crystal	case	theory	remark	result
hydrogen loss from adsorbed Si3H8 (Si3H8* → SiH3SiHSiH3* + H*) on the Si-terminated C54-TiSi2(111) slab carrying 10.3 preadsorbed CH3/nm²	supercell area of 1.36 nm²	r2SCAN+rVV10//rev-vdW-DF2	the same calculation in rev-vdW-DF2 missed its lab check on clean surfaces' barriers; the surface itself rearranges; it may split as it lands; the layer has a lower arrangement that the search missed; the layer rearranges into a lower form than its reference; may include a further rebuilding of the surface; the barrier may be too low, as DFT didn't follow the whole path	E_TS − E_IS, with the adsorbed reactant as initial state 1.68 eV
the reaction CH3CH2CH2CH2* → CH3CH2CH2CH* + H* on Mo/Si-terminated tetragonal MoSi2(110)	-	r2SCAN+rVV10//rev-vdW-DF2	the same calculation in rev-vdW-DF2 missed its lab check	E_TS − E_IS, with the adsorbed reactant as initial state 0.67 eV
reaction Al(CH3CH(CH2)CH3)2(dmap)* → Al(CH3CH(CH2)CH3)2* + dmap* on Al/Cu-terminated θ-CuAl2(101)	dmap: 1-dimethylamino-2-propoxide	r2SCAN+rVV10//rev-vdW-DF2	the same calculation in rev-vdW-DF2 missed its lab check; the surface itself rearranges; DFT didn't follow the whole path	E_TS − E_IS, with the adsorbed reactant as initial state 1.35 eV; TS energy vs. gas-phase reactant -0.55 eV
RhO(hfac)* → Rh(hfac)* + O* over Rh(211)	hfac: hexafluoroacetylacetonate	optB88-vdW//rev-vdW-DF2	the same calculation in rev-vdW-DF2 missed its lab check	E_TS − E_IS, with the adsorbed reactant as initial state 0.41 eV
elementary step Mo(C6H6)2* + * → Mo(C6H6)* + C6H6* on Si-terminated Mo5Si3(110)	-	RPBE//rev-vdW-DF2	the path may rise further; only an estimate, as no saddle converged	E_TS − E_IS, with the adsorbed reactant as initial state 2.82 eV; TS energy vs. gas-phase reactant 2.66 eV
reaction Ru(CH2CHCH2)2(cod)* → Ru(CH2CHCH2)(CH2CCH2)(cod)* + H* on Ru(0001) precovered with 1.9 CH2CHCH2 per nm²	1.59 nm² cell, cod: 1,5-cyclooctadiene	RPBE//rev-vdW-DF2	the reactant is unbound in this method, so this means little	E_TS − E_IS, with the adsorbed reactant as initial state 0.79 eV
elementary step WCl5* → WCl4* + Cl* on the Si termination of tetragonal WSi2(112) at 18.5 nm⁻² W precoverage	supercell area of 1.24 nm²	RPBE//rev-vdW-DF2	an adsorbed state may be short-lived; it may split as it lands; the layer is metastable; the saddle is mainly another motion than the bond's breaking; further bonds break past the saddle	E_TS − E_IS, with the adsorbed reactant as initial state 0.10 eV
formation of CH3N(CH2)NH2* and H* from (CH3)2NNH2* on the Ir(111) slab with Cp preadsorbed at a surface density of 1.9 nm⁻²	supercell area of 1.61 nm²	optB88-vdW//rev-vdW-DF2	the same calculation in rev-vdW-DF2 missed its lab check on clean surfaces' barriers; the layer has a lower arrangement that the search missed	E_TS − E_IS, with the adsorbed reactant as initial state 0.89 eV
reaction Ru(chd)* → Ru* + chd* on Al/Ru-terminated RuAl(110)	chd: 1,3-cyclohexadiene	r2SCAN+rVV10//rev-vdW-DF2	the same calculation in rev-vdW-DF2 missed its lab check; the slab's lower magnetic state isn't used	E_TS − E_IS, with the adsorbed reactant as initial state 0.98 eV
Al(CH3CH(CH2)CH3)3I* → Al(CH3CH(CH2)CH3)2I* + CH3CH(CH2)CH3* step on Al-terminated ZrAl3(110) in the D0₂₃ (tI16) structure	-	r2SCAN+rVV10//rev-vdW-DF2	the same calculation in rev-vdW-DF2 missed its lab check; an adsorbate has partly split; an earlier saddle may be higher; the saddle is mainly another motion than the bond's breaking	E_TS − E_IS, with the adsorbed reactant as initial state 0.88 eV
CH2CHCH* dissociation into C2H2* and CH2* on the Co/Si-terminated CoSi2(110) surface	-	r2SCAN+rVV10//rev-vdW-DF2	the same calculation in rev-vdW-DF2 missed its lab check	E_TS − E_IS, with the adsorbed reactant as initial state 1.18 eV
dissociation of adsorbed SiH2Cl2 into adsorbed SiHCl2 and H on the F-covered, Si-terminated TaSi2(10-12) surface (15.7 F nm⁻²)	supercell area of 1.53 nm²	RPBE//rev-vdW-DF2	the surface itself rearranges; the layer rearranges into a lower form than its reference; it may split as it lands; the layer has a lower arrangement that the search missed; counts from the reactant's rearranged layer; the search may have missed a lower arrangement of the layer; may include a further rebuilding of the surface; the reactant is unbound in this method, so this means little	E_TS − E_IS, with the adsorbed reactant as initial state 2.41 eV